Task: estimate the PET-OMAD-S (machine-learned potential) result for Sr3Ca3SnS8 (R-3m) (-1.5% uniaxial strain along [11-20]).
Answer: energy difference ΔE with respect to the unstrained lattice 1.212 meV/atom and uniaxial stress (+ tensile, − compressive) -1.029 GPa

Task: estimate the DFT (r2SCAN) result for RbBrF2 (R-3m) (biaxially strained by -2.25% in the (0001) plane, cell otherwise fixed).
Answer: energy difference ΔE with respect to the unstrained lattice 3.373 meV/atom and average in-plane normal stress (+ tensile, − compressive) -0.946 GPa

Task: estimate the MACE-MPA-0 (machine-learned potential) result for CaSnO3 (R-3) (-1% uniaxial deformation along [11-20]).
Answer: energy difference ΔE with respect to the unstrained lattice 0.681 meV/atom and uniaxial stress (+ tensile, − compressive) -1.558 GPa

Q: What does Stillinger-Weber (force field) give for wurtzite ZnSe (-3% (10-10) biaxial strain)?
A: The energy difference ΔE with respect to the unstrained lattice is 14.19 meV/atom and the average in-plane normal stress (+ tensile, − compressive) is -3.547 GPa.

Task: estimate the vdW-DF-cx result for ScInAl2N4 (P-4m2) (+2.4% biaxial strain in the (001) plane).
Answer: energy difference ΔE with respect to the unstrained lattice 6.482 meV/atom and average in-plane normal stress (+ tensile, − compressive) 3.241 GPa

Task: estimate the PET-OMat-S (machine-learned potential) result for LaYCo (Immm) (-0.8% uniaxial strain along [100]).
Answer: energy difference ΔE with respect to the unstrained lattice 0.353 meV/atom and uniaxial stress (+ tensile, − compressive) -0.549 GPa

Q: What does DFT (r2SCAN) give for Cs2SrMg2S4 (C2/m) (+0.8% biaxial strain in the (001) plane)?
A: The energy difference ΔE with respect to the unstrained lattice is 0.750 meV/atom and the average in-plane normal stress (+ tensile, − compressive) is 0.497 GPa.

Task: estimate the BLYP result for ordered Hg0.25Zn0.75Se0.5Te0.5 (P3m1) (-1.5% uniaxial deformation along [11-20]).
Answer: energy difference ΔE with respect to the unstrained lattice 0.968 meV/atom and uniaxial stress (+ tensile, − compressive) -0.683 GPa